{"formula": "K1 Mn1 O4 Rb2", "sg": "Imm2", "xc": "HSE06", "computed minimum direct band gap [eV]": 3.67}
{"formula": "Na1 Sb3 Zn4", "sg": "P63/mmc", "xc": "r²SCAN", "N(E_F) including spin-orbit coupling [per eV per atom]": 0.03}
{"formula": "Sr3Zn4", "sg": "Cmcm", "xc": "r²SCAN", "V/N [Å³ per atom]": 27.3}
{"formula": "GdDyCu2O2Se2", "sg": "P4mm", "xc": "r²SCAN", "remark": "4f levels left out", "E_hull [meV atom⁻¹]": 6, "theoretical density [g/cm³]": 8.02, "net magnetic moment excluding Dy 4f moments [μB per formula unit]": 0.00}